Within DFT-PBEsol, Mn3Fe2NiAl6 [Cmmm, no. 65] is found to have a volume of 12.0 Å³/atom.
Within DFT-r2SCAN, ZrNi6Al [P4/mmm, no. 123] (+3% (110) biaxial strain) is found to have a volume of 12.3 Å³/atom.